DFT results

Ga2GeS (space group I-42d), (110) surface, 15.8 Å film | MACE-MPA-0+D3(BJ) (machine-learned potential) | specific surface energy 0.70 J m⁻²